Computed values

Calculations on the gas-phase reaction HfCl3(Me-amd) → HfCl2(Me-amd) + Cl (Me-amd: N,N'-dimethylacetamidinato) with ωB97M(2)//PBE0-D3(BJ) (remark: not checked against measurements) yield a bond dissociation enthalpy, ΔH_298 of 503.1 kJ/mol.
With ωB97X-D3(BJ), we obtain for gaseous Se(CF3)⁺ (triplet, cation of: (trifluoromethyl)selenium) a r(Se-C) of 2.071 Å.